First-principles data

LAK gives Co3LaB4O12 (R32, no. 155) (+3% biaxial strain in (0001), no Poisson relaxation) a m_h* (harmonic average over directions) of 2.577 m_0.

HSE06@PBE gives AgCd2AlS4 (Pmn21) a theoretical min. direct gap of 2.584 eV.

r²SCAN predicts that ZnSiCl6 (P-3, no. 147) has a volume of 23.0 A^3/atom.

PBEsol gives La5Si5I3 (C2/m, no. 12) (-3% biaxial strain in (001), no Poisson relaxation) an average nearest-neighbor distance of 2.806 angstrom, a shortest Si–X distance (X in the first shell) of 2.340 angstrom and a first-shell Si bond distance (max.) of 2.424 angstrom.

PBE gives ordered Hf0.4Zr0.6O2 (I4/mmm, no. 139) (+1.5% (001) biaxial strain) a theoretical min. direct gap of 3.197 eV.

PBE gives TaMoCN (Pmm2) a volume of 10.7 A^3/atom.

LDA predicts that Al2CoIr (Fm-3m, no. 225) (-1% strain applied along the [111] axis) has a density of electronic states g(E) within roughly 0.2 eV on either side of the Fermi level of 0.395 states/eV per atom and a mean magnitude of the group velocity on the Fermi surface of 3.676 10⁵ m/s.

PBE predicts that Ca3BPO3 (P63/mmc, no. 194) has a theoretical min. direct gap of 2.416 eV.